Simulation summary

r2SCAN+rVV10 gives C₁₅H₁₄O₅ in P2₁ an energy above hull of 266 meV/atom, a cohesive energy of 5.03 eV/atom and a density of 1.38 g/cm³.